Calculated properties

compound & symmetry & case & method & remark & theoretical direct gap E$_g$,dir [eV] & experimental value \\
\hline
zinc-blende AlSb & - & - & PBE0@PBE & - & 2.877 & smallest direct gap = 2.22 eV (300 K, optical) \\
Mg4SSeTe2 & Pm & - & PBE0@PBE & - & 2.998 & - \\
SnS$_2$ & - & 2D slab, ε = +1.6% along the shortest lattice translation, zero transverse strain & HSE06@PBE & - & 2.607 & - \\
ZrTiS$_4$ & P$\bar{3}$m1, trigonal & +3% equibiaxial strain in (0001), other strain components zero & HSE06 & doubtful: the step to a band edge, which was taken from another method's bands, may not hold here & 1.007 & - \\
Ca$_2$OS & P$\bar{4}$m2, tetragonal & - & HSE06@PBE & - & 3.983 & - \\
GaAlN$_2$ & P3m1, trigonal & (11$\bar{2}$0)-plane biaxial strain: -1.6% & PBE & - & 2.686 & - \\
Sc$_2$SnHfO$_6$ & R$\bar{3}$, rhombohedral & at 3 gigapascals & PBEsol & - & 2.523 & - \\
GeSn2N4 & Pm & - & r²SCAN & - & 0.892 & - \\
Ca$_2$AlTaO$_6$ & P4/mmm, tetragonal & - & HSE06@PBE & - & 4.200 & - \\
RbKTiCl$_6$ & F$\bar{4}$3m, cubic & +1% axial strain in the [001] direction & r²SCAN & - & 2.540 & - \\
Hf2ZrTiO8 & Amm2 & - & LDA & - & 2.830 & - \\
CdZnTe$_2$ & R3m, rhombohedral & (0001)-plane biaxial strain: -2% & HSE06@PBE & - & 1.345 & - \\